Computed values

Formula & Space group & System & Method & Result \\
\hline
Bi$_{8}$Pb$_{4}$Ni$_{4}$Rb & P2$_{1}$ & - & r²SCAN & theoretical density 8.25 g cm⁻³; energy relative to competing phases 29 meV per atom; cohesive energy (E$_{coh}$) 2.94 eV per atom; DOS at the Fermi level 0.19 per eV per atom \\
Au$_{11}$Be$_{6}$AgO$_{24}$ & C2/m & - & r²SCAN & clamped-ion permittivity ε$_{∞}$ computed with the r2SCAN functional 6.35 \\
WTa$_{2}$C$_{3}$ & P6$_{3}$mc & isolated Cu impurity & r²SCAN & solution energy of Cu relative to its pure element 2.99 eV; Cu solution enthalpy at saturation 2.99 eV; Cu solute misfit volume ΔV -1.7 Å3; solution enthalpy difference (at saturation minus from the element) 0.00 eV \\
beryllium tungstate & F$\bar{4}$3m & - & HSE & enthalpy of formation -2.38 eV per atom \\
vanadium digermanide & I4/mmm & - & r²SCAN & rigidity modulus 115 GPa; Young's modulus (Y) 273 GPa \\
AlLaN$_{2}$ & Pmmn & - & r2SCAN+rVV10 & magnetic moment per atom 0.00 Bohr magnetons per atom \\
ordered IrTe$_{1.5}$Se$_{1.5}$ & Fdd2 & - & r2SCAN+rVV10 & magnetic moment per atom 0.00 Bohr magnetons per atom \\
Mo3SiAs3 & P63/m & - & r2SCAN+rVV10 & calculated band gap 0.00 eV \\